[r2SCAN] Au4Si4Sr3 in No. 71, (114) slab, outermost layer Si, subsurface Si and SrAu: outward shift δz of outer Si atoms with respect to mid-slab = -0.07 Å